r2SCAN meta-GGA gives Cs2Cd2W3O12 [R3] a ΔE_f of -2.08 eV atom⁻¹.